DFT results

| Formula | Case | Functional | Remark | Log10 of the equilibrium fractional coverage by the intact molecule, ignoring reactions (250 °C) |
|---|---|---|---|---|
| amorphous SiO2 surface bearing 4.1 OH groups per nm² | bis(cyclopentadienyl)ruthenium adsorbed on a full inhibitor layer of butylphosphonic acid (bound by BuPO3H2 + OH* → PC4H10O3* + H2O; 3.4 per nm²), less one molecule per cell,, 1.45 nm² supercell, gas pressure 10 Pa | transition-state theory on r²SCAN+rVV10 | not checked against measurements; one patch of a glass that a learned potential made; the slab has a lower form; with estimated vibrations | -4.5 |